We ran hybrid DFT (HSE06) on monoclinic VInF3 in C2/m, No. 12 and found that its maximum spin magnetic moment on a single atom is 1.988 μ_B. When neutral interstitial O (O_i) in tetragonal Mg14GaSn in P4/mmm, No. 123 (32-atom supercell, elemental reference states) is calculated with SevenNet-l3i5 (machine-learned potential), the formation energy E_f is -4.37 eV. We ran hybrid DFT (HSE06) on monoclinic Ti3CuAl2 (001) in P2/m, No. 10 (thickness t = 13.7 Å) (remark: doubtful: it includes the strain energy of another functional's geometry) and found that its surface energy σ is 1.95 J/m². We ran MACE-MPA-0 (machine-learned potential) on cubic BaNiSb in P213, No. 198 and found that its K_0 is 48 GPa. When monoclinic Co3Ag2Al (100) in C2/m, No. 12 (thickness t = 16.2 Å) is calculated with DFT-PBEsol (remark: doubtful: the cells may differ in a second way, such as a distortion that only some of them made, so their differences needn't come from the stated change), the average nearest-neighbor distance is 2.472 Å, the film thickness measured between the outermost atomic centers is 15.32 Å and the smallest interatomic separation is 2.332 Å. We ran DFT (r2SCAN) on orthorhombic Mg2TaN3 (100) in Cmc21, No. 36 (thickness t = 5.1 Å) and found that its calculated smallest direct gap is 2.976 eV. We ran DFT-PBEsol on Zn substituting for Si in Ir2Si in Pnma (1 in 8) and found that its density of states within about 0.4 eV of the Fermi energy is 0.485 states/eV per atom. We ran DFT (r2SCAN) on monoclinic ordered Ni3Cu2Al0.5Ga0.5 in C2/m, No. 12 and found that its density of states within about 0.4 eV of the Fermi energy is 0.455 states/eV per atom. We ran DFT-PBEsol on Ga substituting for Zn in BaLaAu2Zn2 in P-3m1 (1 in 8) and found that its substitution energy is -0.33 eV. We ran DFT (r2SCAN) on a neutral U-on-Sb antisite defect (USb) in B1 USb (32 atoms/cell) (remark: doubtful) and found that its density of states within about 0.4 eV of the Fermi energy is 1.198 states/eV per atom, its spin polarization near the Fermi level is 69.66 %, its net spin magnetic moment per cell is 35.04 μ_B and its maximum spin magnetic moment on a single atom is 2.545 μ_B. We ran PET-OMAD-S (machine-learned potential) on tetragonal MgNb2Ir3 in P4/mmm, No. 123 and found that its lowest zone-centre optic mode frequency (negative when imaginary) is 71.19 cm^-1. We ran mBEEF on tetragonal TiW4 (100) in I4/m, No. 87 (thickness t = 10.6 Å) and found that its work function Φ is 4.43 eV. When trigonal Ag2CrO2 (10-10) in P-3m1, No. 164 (thickness t = 5.0 Å) is calculated with hybrid DFT (HSE06), the density of states within about 0.2 eV of the Fermi energy is 0.198 states/eV per atom, the spin polarization near the Fermi level is 58.46 % and the maximum spin magnetic moment on a single atom is 2.470 μ_B. When LaTeSe2O in P4/nmm is calculated with SevenNet-0 (machine-learned potential), the E_f is -1.57 eV per atom. When cubic Mg2C in Fm-3m, No. 225 is calculated with hybrid DFT (HSE06), the calculated smallest direct gap is 2.337 eV. We ran r2SCAN+D3(BJ) on an isolated sheet of alpha-ZrI2 in P21/m, No. 11 (2L) and found that its ionisation energy is 4.18 eV. When a (100)-oriented film of CaRuCuSi2 (roughly 8 Å in thickness, outermost Ca sites occupied by Mg) is calculated with HSE12s, the calculated energy gap is 0.00 eV. When tetragonal CoSn4 (100) in P4/nbm, No. 125 (thickness t = 6.2 Å) is calculated with DFT-PBEsol, the net magnetization is 0.09 μ_B/atom. When a W-for-Mo substitution (W_Mo) in trigonal MoVSe2Te2 in P3m1, No. 156 (1 of 4 replaced) is calculated with PBEsol+DMFT, the largest long-lived d-shell local moment in the paramagnetic state is 0.724 μ_B and the largest instantaneous d-shell moment m_inst is 1.961 μ_B. We ran GAM on a (101) film of V6Ga2C (about 9 Å thick (on the ordered crystal's own axes)) and found that its work function Φ is 4.10 eV. When a Ni-for-Si substitution (NiSi) in orthorhombic ZrPdSi in Pnma, No. 62 (1 of 8 replaced) is calculated with optPBE-vdW, the calculated electronic gap between occupied and empty levels is 0.000 eV. We ran MACE-MPA-0 (machine-learned potential) on tetragonal Ta2RuNiSn2 (110) in I-42d, No. 122 (thickness t = 8.6 Å) and found that its surface energy σ is 1.65 J/m². When KMnCl3 in P21/m is calculated with DFT-PBEsol (remark: not the ground state), the maximum spin magnetic moment on a single atom is 4.284 μ_B. As measured, KMnCl3 (β, Pnma) has an ordered moment of 3.78 μB (for Mn, spiral magnetic structure). We ran DFT-PBEsol on a neutral Ge vacancy (VGe) in trigonal TaGe2 in P3112, No. 151 (Ge-rich case, periodic cell with 27 atoms) and found that its formation energy E_f is 1.62 eV. We ran PBEsol+DMFT on a Co-for-Mn substitution (CoMn) in tetragonal La2MnAuN in P4/mmm, No. 123 (25% Co substitution) and found that its largest long-lived d-shell local moment in the paramagnetic state is 3.443 μ_B and its largest instantaneous d-shell moment m_inst is 3.639 μ_B. When monoclinic ZrSi2O6 (001) in C2/c, No. 15 (thickness t = 7.6 Å) is calculated with DFT-PBEsol, the calculated smallest direct gap is 3.739 eV. We ran hybrid DFT (HSE06) on the (010) surface of PbZrO3 in P21/c (11.1 Å film) and found that its surface energy σ is 0.76 J/m². We ran TM on a Bi-for-Te substitution (BiTe) (next to 2 Cd and 2 Hg) in triclinic ordered Cd0.625Hg0.375Se0.75Te0.25 in P1, No. 1 (1 of 4 replaced) (remark: doubtful: it includes the strain energy of another functional's geometry) and found that its substitution energy is 1.58 eV. We ran EAM (force field) on orthorhombic Ti6Co5Cu in Immm, No. 71 and found that its average volume per atom is 14.3 A^3/atom. We ran LAK on monoclinic LaRh in P21/m, No. 11 and found that its density of states within about 0.4 eV of the Fermi energy is 0.437 states/eV per atom. When a neutral Fe vacancy (VFe) in epsilon carbide (Fe3C) (24 atoms/cell) is calculated with DFT-PBEsol, the density of states within about 0.4 eV of the Fermi energy is 0.858 states/eV per atom, the spin polarization near the Fermi level is -27.63 %, the net spin magnetic moment per cell is 30.37 μ_B and the maximum spin magnetic moment on a single atom is 1.903 μ_B. When tetragonal Cs2AuH5 (100) in I4mm, No. 107 (thickness t = 15.5 Å) is calculated with HSEsol, the ionisation energy is 3.63 eV.